First-principles data

Within LAK on r2SCAN geometries, an O atom (bonded to 1 In and 2 Ga; 2.98 Å from the defect) at an O vacancy holding one H (charge -1; as H on metal; the missing O was bonded to 1 In, 1 Ga and 2 Zn; nearest metals Ga at 1.2 Å, Ga at 1.7 Å, Ga at 2.8 Å, Zn at 3.0 Å and In at 3.3 Å) in amorphous InGaZnO4 cooled from the melt at 3 K/ps (remark: such values missed their lab check; a learned potential made the glass; it may ionize in a larger cell; metals trap two of the electrons, and in HSE06 such forms are almost never as stable as charge +1) is found to have an oxygen-17 quadrupolar coupling C_Q of 3.76 MHz.